When Be on C's site next to N on C's site in C in Fd-3m (charge +1, spin 1, about C3v symmetry, nucleus: C with 4 C at 1.54 to 1.55 Å, 2.43 Å from the atom with the most spin, mean of 6 alike) is calculated with HSE06, the A(¹³C) principal value (smallest in magnitude) is 3.89 MHz, the ¹³C hyperfine tensor eigenvalue with the second-largest absolute value is 4.18 MHz, the principal ¹³C hyperfine coupling constant of largest magnitude is 11.6 MHz and the core spin-polarisation contribution to the ¹³C Fermi contact term is -2.65 MHz. When Be on Si's site next to Be on Si's site in 4H-SiC in P63mc (4H polytype, charge -1, spin 1/2, on the hexagonal site of Si and the hexagonal site of Si, about C1 symmetry, nucleus: C with 3 Si at 1.86 to 1.87 Å, with the most spin) is calculated with HSE06, the A(¹³C) principal value (smallest in magnitude) is 7.92 MHz, the ¹³C hyperfine tensor eigenvalue with the second-largest absolute value is 8.25 MHz, the principal ¹³C hyperfine coupling constant of largest magnitude is 153 MHz and the core spin-polarisation contribution to the ¹³C Fermi contact term is -55.6 MHz.